First-principles data

* atomic Mo adsorbed on Mo/Si-terminated tetragonal MoSi2(110): rev-vdW-DF2 shortest adsorbate-to-substrate Mo–Si bond distance 2.33 Å, nearest-neighbor distance from adsorbate Mo to surface Mo 2.38 Å